rev-vdW-DF2//r2SCAN+rVV10 predicts that the reaction HfCp(NMe2)3 → C11H22HfN3* + H* (by C-H scission; HfCp(NMe2)3 = (cyclopentadienyl)tris(dimethylamido)hafnium) at a full inhibitor layer of N,N-dimethylaniline (bound by PhNMe2 → C8H10N* + ½ H2; 1.9 per nm²) on bare Ru(0001) slab (lateral cell area: 1.57 nm²) (remark: not checked against measurements) has an ETS relative to the separated reactants of 0.77 eV, a ΔE‡ (from the adsorbed state) of 1.44 eV and a ΔE‡ shift of the TS level by the inhibitor (inhibited − uninhibited, best site on each) of 3.10 eV.
RPBE//rev-vdW-DF2 gives CHCCHCHCHC adsorbed on Pt(111) (remark: the same calculation in rev-vdW-DF2 missed its lab check) an E_form using CH4 gas and H2 gas as references of 7.96 eV.
r²SCAN predicts that Ge solute atom at an Al lattice site near the I2 SF on (0001) of hexagonal AlN (space group P6_3mc) (charge state +1) has a Bader charge on Ge at the site closest to the fault plane of 2.04 e, a d_min(Ge–X) at the site nearest the fault plane, X = any neighboring atom of 1.878 Å, a QTAIM charge of Ge at a site remote from the fault of 2.08 e and a shortest interatomic distance to Ge at a site far from the fault of 1.874 Å.
optB88-vdW//rev-vdW-DF2 gives H transfer from adsorbed SiH2I2 to the Ni/Si-terminated NiSi(010) surface (unit cell with b < a < c) to give SiHI2* and H* (remark: not checked against measurements; a bond is so stretched that an adsorbate may be little more than its pieces) a ΔrE for separately adsorbed species of -0.75 eV.